First-principles data

formula, space group, system, method, result
Cr₃Cu₂S₈Ta, "R3̄m, #166", parallel spins, GGA-PBEsol, net magnetization 0.59 μB/atom
AlBiGa₂N₄, "Ama2, #40", -, HSE06 hybrid DFT, atomic volume 13.0 A^3/atom
Ge₆NbTe₈, "R3̄, #148", -, r2SCAN+rVV10, ΔEf -0.01 eV/atom
RbMoBr6, R-3m, -, r2SCAN meta-GGA, ΔEf -1.10 eV/atom